Calculated properties

When a B atom (in BH2; bonded to 2 H, and to O of the surface) of reacted B2H6 (split into BH2 (on Hf and O) and BH4 (on Hf)) on bare monoclinic HfO2(001) (coverage 0.95 per nm²) is calculated with r²SCAN ΔSCF on r²SCAN+rVV10 geometries (remark: its lab check passed, but had no case like this; the surface is metastable, as it has a lower form; other products may be lower), the B 1s BE (vs. E_vac of the adsorbate-free surface, one-point calibration to experiment) is 196.77 eV.